formula, space group, case, theory, remark, result
NiZr3, P4/mmm, -, OFR2, -, density of states within about 0.2 eV of the Fermi level 0.808 states/eV per atom; mean Fermi velocity 3.316 10⁵ m/s
AlCHfZr, P-3m1, same cell size and shape as ZrNbAlC, BEEF-vdW, -, density of states within about 0.2 eV of the Fermi level 0.349 states/eV per atom
CaHfPt2, P4/mmm, -, HSE06, -, density of states within about 0.2 eV of the Fermi level 0.432 states/eV per atom; mean Fermi velocity 6.426 10⁵ m/s
Ti2PdAg, Fm-3m, -, optB86b-vdW, -, density of states within about 0.2 eV of the Fermi level 1.585 states/eV per atom; mean Fermi velocity 2.245 10⁵ m/s; spin polarisation near the Fermi level 19.39 %; largest spin moment on one atom 0.418 μB
Pt2Se5TeTi, Cm, pressurized to 1.5 GPa, BEEF-vdW, -, density of states within about 0.2 eV of the Fermi level 0.178 states/eV per atom
CuMoTi, P4/nmm, -, HISS+SOC, -, density of states within about 0.2 eV of the Fermi level 0.363 states/eV per atom
GeLa2Ru2Si, P4mm, -, optB88-vdW, -, density of states within about 0.2 eV of the Fermi level 0.780 states/eV per atom
B1 AlP, -, -, HSE06, -, density of states within about 0.2 eV of the Fermi level 0.246 states/eV per atom; mean Fermi velocity 7.241 10⁵ m/s
AsBiGa2, R3m, same cell size and shape as Ga2AsSb, LDA, -, density of states within about 0.2 eV of the Fermi level 0.074 states/eV per atom
Ge3Sn, P3m1, -2% uniaxial strain parallel to [11-20], r²SCAN-L, -, "density of states within about 0.2 eV of the Fermi level 0.059 states/eV per atom; energy relative to the unstrained cell 4.041 meV/atom; uniaxial stress, positive in tension -2.019 GPa"
L12 Co3Ti, -, -2.4% (111) biaxial strain, MN15-L, doubtful, density of states within about 0.2 eV of the Fermi level 0.805 states/eV per atom; mean Fermi velocity 2.974 10⁵ m/s; spin polarisation near the Fermi level -87.97 %; largest spin moment on one atom 1.436 μB
W2TiSiC4, P3m1, "+2% biaxial strain in the (0001) plane, other dimensions held", HISS, -, "density of states within about 0.2 eV of the Fermi level 0.369 states/eV per atom; energy relative to the unstrained cell 15.64 meV/atom; mean in-plane stress, positive in tension 10.01 GPa"
In5LuRu, P4/mmm, same cell size and shape as LaRuIn5, r2SCAN, -, density of states within about 0.2 eV of the Fermi level 0.413 states/eV per atom
LaSi6Sr2, P6/mmm, -, AM05+SOC, doubtful, density of states within about 0.2 eV of the Fermi level 0.580 states/eV per atom
AgNi5, Cmmm, -, PBEsol+SOC, -, "density of states within about 0.2 eV of the Fermi level 1.747 states/eV per atom; largest spin moment on one atom 0.581 μB; largest orbital moment on one atom, in size 0.057 μB"
CGeSi, P3m1, pressurized to 9 GPa, HSE06, -, density of states within about 0.2 eV of the Fermi level 0.153 states/eV per atom
N4NbZr3, Pmm2, -, r2SCAN, -, density of states within about 0.2 eV of the Fermi level 0.375 states/eV per atom
Ag2AlSn, P4/mmm, -, LDA, -, density of states within about 0.2 eV of the Fermi level 0.310 states/eV per atom; elastic constant C11 132.4 GPa; elastic constant C12 71.17 GPa; elastic constant C13 75.22 GPa; elastic constant C33 135.0 GPa; elastic constant C44 -8.92 GPa
Cu2ZrP2, P-3m1, +1.5% uniaxial strain along [0001], HSE06, -, "density of states within about 0.2 eV of the Fermi level 0.092 states/eV per atom; energy relative to the unstrained cell 2.080 meV/atom; uniaxial stress, positive in tension 2.852 GPa"
Ca2CuO3, Immm, "under uniaxial strain of -3% in the [100] direction, other dimensions fixed", mTASK, -, density of states within about 0.2 eV of the Fermi level 0.105 states/eV per atom
TiCuAl4, P3m1, -, WC, -, density of states within about 0.2 eV of the Fermi level 0.675 states/eV per atom
1T-NbTe2, -, "under uniaxial strain of -1.5% in the [1-100] direction, other dimensions fixed", r²SCAN+D3(BJ), -, "density of states within about 0.2 eV of the Fermi level 0.623 states/eV per atom; mean Fermi velocity 4.635 10⁵ m/s; energy relative to the unstrained cell 2.073 meV/atom; uniaxial stress, positive in tension -1.706 GPa"
Ge2YZn2, P-3m1, -, HSE06, -, density of states within about 0.2 eV of the Fermi level 0.323 states/eV per atom
C2Lu4SbSn, P-6m2, -, WC, -, density of states within about 0.2 eV of the Fermi level 0.329 states/eV per atom